Compound & System & Theory & Remark & E$_{ads}$ for reactive adsorption from the gas phase (negative if exothermic) [eV] \\
\hline
HCOOH bound to hydroxylated monoclinic ZrO$_2$($\bar{1}$11), areal density of bridging OH 4.5/nm² & coverage 0.75 per nm², reacted: split into CHO2 (on Zr) and H (on O), 1 O-H bond opened & r²SCAN+rVV10 & not checked against measurements; other products may be lower & -2.34 \\
NF3 adsorbed on Si(100)-(2×1), with one H on each dimer atom & coverage 0.85 per nm², reacted: split into NF (on Si) and 2 × F (on Si), 2 F-N bonds opened & rev-vdW-DF2//r²SCAN+rVV10 & not checked against measurements; other products may be lower & -6.68 \\
Hf(NMe2)4 adsorbed on amorphous HfO2 with 6.7 OH per nm² & coverage 0.84 per nm², reacted: HfC8H25N4 (with H from the surface, on Hf and O) & HSE06-D3//r²SCAN+rVV10 & not checked against measurements; one small patch, and a learned potential made the glass; other products may be lower & -3.05 \\
atomic Cl adsorbed on 4H-SiC(0001), with one H on each top Si atom & coverage 1.02 per nm², reacted: HCl (with H from the surface, unbound) & rev-vdW-DF2//r²SCAN+rVV10 & not checked against measurements; other products may be lower & -0.95 \\
ClF3 adsorbed on α-cristobalite SiO2(101) with 2.4 OSiMe3 and 2.4 OH per nm² & coverage 0.61 per nm², reacted: split into CH3Cl (with CH3 from the surface, unbound), CH3F (with CH3 from the surface, unbound) and 2 × F (on Si), 3 Cl-F bonds opened & rev-vdW-DF2//r²SCAN+rVV10 & not checked against measurements; one of several forms of this termination; other products may be lower & -8.67 \\
MoO2Cl2 adsorbed on amorphous InGaZnO4 with 6.9 OH per nm² & coverage 0.86 per nm², reacted: split into MoO2Cl (on O) and Cl (on Ga), 1 Mo-Cl bond opened & r²SCAN+rVV10 & not checked against measurements; one small patch, and a learned potential made the glass; the surface is metastable, as it has a lower form; other products may be lower & -2.18 \\
CF$_3$COOH on clean RuO$_2$(110) & coverage 0.85 per nm², reacted: split into C2O2F3 (on Ru) and H (on O), 1 O-H bond opened & rev-vdW-DF2 & the same calculation in r2SCAN+rVV10 missed its lab check; other products may be lower & -2.71 \\
Si$_2$Cl$_6$ on hydroxyl-covered wurtzite ZnO (10$\bar{1}$0) with μ1-OH, bridging OH and H$_2$O densities of 3.0, 3.0 and 3.0 nm⁻², respectively & coverage 0.75 per nm², reacted: split into Si2Cl5 (on O) and Cl (unbound), 1 Si-Cl bond opened & HSE06-D3//r²SCAN+rVV10 & not checked against measurements; other products may be lower & -2.13 \\
H$_2$S adsorbed on the hydroxylated bixbyite In$_2$O$_3$ (111) surface (3.4 bridging OH nm⁻²) & coverage 0.56 per nm², reacted: split into SH (on In) and H (on O), 1 S-H bond opened & ωB97M-V//r²SCAN+rVV10 & not checked against measurements; other products may be lower & -1.44 \\
BuSH adsorbed on bare Mo(110) & coverage 0.89 per nm², reacted: split into C4H9S (on Mo) and H (on Mo), 1 S-H bond opened & rev-vdW-DF2 & the same calculation in r2SCAN+rVV10 missed its lab check; other products may be lower & -3.46 \\
GaMe3 adsorbed on Si0.5Ge0.5(100)-(2×1), with one Cl on each dimer atom & coverage 0.82 per nm², reacted: split into GaC2H6Cl (with Cl from the surface, on Cl) and CH3 (on Ge), 1 Ga-C bond opened & rev-vdW-DF2//r²SCAN+rVV10 & not checked against measurements; one random arrangement of the alloy; other products may be lower & -1.19 \\
PH$_3$ on clean RuAl(110) & coverage 1.00 per nm², reacted: split into PH (on Ru) and 2 × H (on Ru), 2 P-H bonds opened & vdW-DF2 & the same calculation in r2SCAN+rVV10 missed its lab check; other products may be lower & -1.88 \\
Ta(NMe2)5 adsorbed on Ir(111), with a quarter layer of O in fcc hollows (2×2) & coverage 0.98 per nm², reacted: split into TaC10H28N5 (on Ir and O) and 2 × H (on Ir), 3 C-H bonds opened and 1 N-H bond formed & rev-vdW-DF2 & not checked against measurements; other products may be lower & -2.34 \\
HCOOH on bare θ-phase TaN(0001) terminating in Ta & coverage 1.12 per nm², reacted: split into CH2O (on Ta) and O (on Ta), 1 C-O bond opened & rev-vdW-DF2 & the same calculation in r2SCAN+rVV10 missed its lab check; the surface is metastable, as it has a lower form; other products may be lower & -4.89 \\
AlCl3 adsorbed on bare β-Ga2O3(010) & coverage 0.73 per nm², reacted: split into AlCl2 (on Ga and O) and Cl (on Ga), 1 Al-Cl bond opened & ωB97M-V//r²SCAN+rVV10 & not checked against measurements; counts from the monomer, though the vapour can be largely dimers; the surface is metastable, as it has a lower form; other products may be lower & -4.74 \\
SiMe3Cl adsorbed on fluorinated bixbyite Y2O3(111), with 3.1 bridging F per nm² & coverage 0.52 per nm², reacted: split into SiC3H9 (on O) and Cl (on Y), 1 Si-Cl bond opened & RPBE-D3//r²SCAN+rVV10 & not checked against measurements; other products may be lower & -1.56 \\
Ge(100)-(2×1) surface bearing one OH and one H per Ge–Ge dimer (all OH on the same side of the row) plus adsorbed atomic nitrogen & coverage 0.78 per nm², reacted: NH (with H from the surface, on Ge) & RPBE-D3//r²SCAN+rVV10 & not checked against measurements; other products may be lower & -3.94 \\
Pt(PF$_3$)$_4$ adsorption complex on clean Cu(111) & coverage 1.14 per nm², reacted: split into PtP4F11 (on Cu) and F (on Cu), 1 P-F bond opened & r²SCAN+rVV10 & this method missed its lab check; other products may be lower & -1.28 \\
HfCl4 adsorbed on AlN(0001), with OH on three in four of the top Al atoms and H2O on the rest & coverage 1.00 per nm², reacted: split into HfCl3 (on O) and Cl (unbound), 1 Hf-Cl bond opened & HSE06-D3//r²SCAN+rVV10 & not checked against measurements; the slab has an unscreened polarization field; the surface is metastable, as it has a lower form; other products may be lower & -2.68 \\
B$_2$H$_6$ adsorption complex on OH-covered amorphous Al$_2$O$_3$, with 7.2 OH groups/nm² & coverage 0.90 per nm², reacted: 1 of its B on 1 O, rearranged, and in the adsorbate 1 B-H bond opened & ωB97M-V//r²SCAN+rVV10 & not checked against measurements; one small patch, and a learned potential made the glass; the surface is metastable, as it has a lower form; other products may be lower & -0.94 \\
SF6 adsorbed on TiN(111), with a full layer of NH in the places of the next N & coverage 1.08 per nm², reacted: split into SF4 (unbound) and 2 × F (on Ti), 2 S-F bonds opened & r²SCAN+rVV10 & not checked against measurements; an idealized termination; other products may be lower & -3.07 \\
HCl on clean hexagonal La$_2$O$_3$(0001) & coverage 0.83 per nm², reacted: split into Cl (on La) and H (on O), 1 Cl-H bond opened & r²SCAN+rVV10 & not checked against measurements; other products may be lower & -1.96 \\
CF3COOH adsorbed on β-Si3N4(0001) with 6.0 NH2 and 6.0 NH per nm² & coverage 0.67 per nm², reacted: split into C2O2F3 (unbound) and H (on N), 1 O-H bond opened & r²SCAN+rVV10 & not checked against measurements & -1.23 \\
SiH3Cl adsorbed on bare C54-TiSi2(001) & coverage 0.64 per nm², reacted: split into SiH3 (on Si and Ti) and Cl (on Ti), 1 Si-Cl bond opened & RPBE & not checked against measurements; the thin slab distorts; the surface is metastable, as it has a lower form; other products may be lower & -1.51 \\